crystal	symmetry	functional	remark	electron effective mass [m_e]
ordered ZnS$_{0.4}$Te$_{0.6}$	I$\bar{4}$m2, No. 119	SCAN+rVV10	-	0.13
Cs2H4AsP	Imm2	r2SCAN+D3(BJ)	-	0.86
Ba$_{4}$ZnCuO$_{6}$	C2/m, No. 12	r2SCAN	doubtful: two programs disagree under PBEsol	0.64
ordered Ge$_{2.5}$Si$_{0.5}$N$_{4}$	F$\bar{4}$3m, No. 216	rSCAN	-	0.36